First-principles data

Calculations on cubic RaBaGaTaO6 [F-43m] with DFT (r2SCAN) yield a magnetic moment per atom of 0.00 μB/atom.

With hybrid DFT (HSE06), we obtain for TmTe2 [Pnnm] (remark: 4f levels left out) a calculated E_g^dir of 1.54 eV and a bandgap calculated with spin–orbit coupling (SOC) of 0.58 eV.

With r2SCAN+rVV10, we obtain for the (100) surface of cubic cadmium thioindate (remark: about 0.3 eV more on a face of like energy) a semilocal IP of 6.43 eV and an EA (semi-local DFT) of 4.62 eV.

With DFT-PBEsol, we obtain for rhombohedral SmZrN2 [R-3m] (remark: 4f moments left out) a magnetic moment per atom of 0.00 μB/atom.